First-principles data

Formula	Space group	Theory	Result
zinc indium tin phosphide ZnIn2SnP4	I-42m, No. 121	G0W0@HSE06 with spin-orbit coupling	inversion energy by G0W0 (negative if inverted) 1.67 eV; margin of the class by G0W0 1.67 eV
strontium iron nitride Sr2FeN2	P-1, No. 2	r²SCAN	bulk modulus 73 GPa